DFT results

4H-silicon carbide(10-10) surface, 5.4 Å thick hydrogen-passivated film / PBE / film thickness t between the outermost non-hydrogen atom centers: 4.447 Å / shortest distance between non-H atoms: 1.886 Å
CdAs, (010) film, about 8 Å thick / r2SCAN / valence band maximum below the vacuum level: 4.74 eV
ordered PdSi<sub>0.25</sub>Ge<sub>0.75</sub> in Pm, No. 6 / PET-MAD-S 1.6 (machine-learned potential) / volume per atom: 15.9 A^3/atom
TiAl<sub>4</sub>(001) surface in Immm, No. 71, 7.0-Å-thick slab / LDA / E<sub>vac</sub> − E<sub>F</sub>: 4.66 eV
HgSe (mercury selenide), (110) thin film, thickness ~9 Å, S replacing the outermost Se atoms / LDA / valence band maximum below the vacuum level: 5.64 eV
Sn<sub>3</sub>SiGe<sub>2</sub> in Imm2, No. 44 / PBEsol / density of electronic states g(E) within roughly 0.4 eV on either side of the Fermi level: 0.131 states/eV per atom
Mg<sub>2</sub>ZnO<sub>3</sub> in P-3m1, No. 164, copper dopant on a magnesium site (site 3 of 3), 1/16 substitution / r2SCAN / calculated largest spacing between adjacent energy levels near the Fermi level: 1.770 eV / calculated ε(lowest unoccupied) − ε(highest occupied): 0.000 eV
fcc palladium(001) surface, 9.8-Å-thick slab / PBE / average nearest-neighbor distance: 2.768 Å / vertical distance between the film's topmost and bottommost nuclei: 7.799 Å / minimum nearest-neighbour distance: 2.766 Å